Simulation summary

With RPBE ΔSCF on r²SCAN+rVV10 geometries, we obtain for a surface Ti atom (bonded to 8 Si, and to Cl and W of the adsorbate; level with the adsorbate-free surface's top heavy atom; one of 2 alike) beside intact adsorbed WCl5 on pristine (001) facet of C54-type TiSi₂ (at a coverage of 0.64/nm²) (remark: its lab check passed, but had no case like this; the thin slab distorts; the surface is metastable, as it has a lower form; at best metastable, as a reacted form is lower) a titanium 2p3/2 core-electron binding energy shift (ΔCEBE) from the same level in the substrate of 0.61 eV. With HSE06 ΔSCF on r²SCAN+rVV10 geometries, we obtain for a surface Ti atom (bonded to F and 4 O, and to O of the adsorbate; 1.8 Å below the adsorbate-free surface's top heavy atom) beside reacted MoO2Cl2 (turned into Cl2FMoO2 (with F from the slab, on F and Ti)) on fluorine-terminated anatase TiO₂(101) with 5.2 terminal and 5.2 bridging F atoms per square nanometre (at a coverage of 0.86/nm²) (remark: its lab check passed, but had no case like this; other products may be lower; less sure, as electrons probably drifted into a level that the hole pulls down; less sure for a transition metal in a compound) a titanium 2p3/2 core-electron binding energy shift (ΔCEBE) from the same level in the substrate of 0.28 eV. Calculations on a surface Ti atom (bonded to 5 N and H, and to C of the adsorbate; 0.1 Å below the adsorbate-free surface's top heavy atom) beside the adsorbed product of the step AlMe2* → AlMe* + Me* (earlier: AlMe3 monomer dissociates at its bond to Me) on bare TiN(100) (coverage 0.86 per nm²) with RPBE ΔSCF on r²SCAN+rVV10 geometries (remark: its lab check passed, but had no case like this; the program warned about the relaxation's electronic state; the product may have lower forms) yield a titanium 2p3/2 core-electron binding energy shift (ΔCEBE) from the same level in the substrate of 0.17 eV.